compound; system; method; remark; quadrupole coupling C_Q of ⁶⁷Zn [MHz]
amorphous InGaZnO4 of low density (4.75 g/cm³); Zn atom (bonded to 4 O at 1.92 to 2.02 Å), defect-free, quenched sample 5; HSE06 on r²SCAN geometries; "such values missed their lab check; a learned potential made the glass"; -6.2
amorphous In-Zn oxide (In:Zn = 1:1); Zn atom (bonded to 4 O at 1.90 to 2.03 Å), defect-free, quenched sample 2; r²SCAN with semicore states; "such values missed their lab check; a learned potential made the glass"; 14.7
amorphous indium-zinc oxide (1:5 In:Zn); Zn atom (bonded to 5 O at 1.94 to 2.41 Å), pristine structure from quench run 2; r²SCAN with semicore states; "such values missed their lab check; a learned potential made the glass; the sign means little, as η is near 1"; 23.0
amorphous In-Ga-Zn-O (In:Ga:Zn = 1:1:2); "Zn atom (bonded to 4 O; 2.26 Å from the defect) at an O vacancy (charge 0; the missing O was bonded to 1 In, 1 Ga and 2 Zn; nearest metals Zn at 1.6 Å, In at 1.9 Å, Zn at 2.3 Å, Ga at 2.5 Å and Zn at 3.2 Å)"; HSE06 on r²SCAN geometries; "such values missed their lab check; a learned potential made the glass; it may ionize in a larger cell; includes a lasting rearrangement of the glass"; 26.9